First-principles data

[LAK] orthorhombic PtAgCuIn (Pmmm, No. 47): DOS within ~0.2 eV of EF = 0.336 states/eV per atom, average Fermi velocity = 8.815 10⁵ m/s
[WC] monoclinic Sn2C3Si3 (Cm, No. 8): DOS within ~0.2 eV of EF = 0.137 states/eV per atom
[optB86b-vdW] tetragonal Mo2RuCo (P4/mmm, No. 123), lattice parameters set to Ta2RuCo values: DOS within ~0.2 eV of EF = 1.853 states/eV per atom, average Fermi velocity = 2.326 10⁵ m/s, spin polarisation in the vicinity of the Fermi level = -14.88 %, maximum local spin moment = 1.443 μ_B
[r²SCAN] LiAgGa2Si2 (P-3m1): DOS within ~0.2 eV of EF = 0.188 states/eV per atom
[GGA-PBEsol] cubic TaWCo4 (F-43m, No. 216): DOS within ~0.2 eV of EF = 1.631 states/eV per atom, spin polarisation in the vicinity of the Fermi level = -17.39 %, maximum local spin moment = 0.329 μ_B
[r²SCAN] Ba2NbSnO6 (P4/mmm) (remark: doubtful): DOS within ~0.2 eV of EF = 0.264 states/eV per atom
[PBE+D3(BJ)] MgTl2As2 (R-3m): DOS within ~0.2 eV of EF = 0.306 states/eV per atom, Hill shear modulus = 10.61 GPa, VRH Young's modulus = 29.28 GPa, elastic stiffness constant C11 = 60.39 GPa, elastic stiffness constant C12 = 27.85 GPa, elastic stiffness constant C13 = 28.71 GPa
[r²SCAN] SnGe5Si2 (P3m1), -0.5% uniaxial strain along [0001]: DOS within ~0.2 eV of EF = 0.054 states/eV per atom, total energy per atom referenced to zero strain = 0.338 meV atom⁻¹, applied uniaxial stress (σ > 0 for tension) = -0.781 GPa